Computed values

Compound, Space group, Functional, Result
HfSc2Ru2Ga, "I4/mmm, tetragonal", r²SCAN+SOC, density of states within about 0.4 eV of the Fermi level 0.351 states/eV per atom; energy of mixing from Sc3Ru2Ga and Hf3Ru2Ga in the P4/mmm structure -28.95 meV/atom
TaRh, "P2_1/m, monoclinic", HSE06, density of states within about 0.4 eV of the Fermi level 0.537 states/eV per atom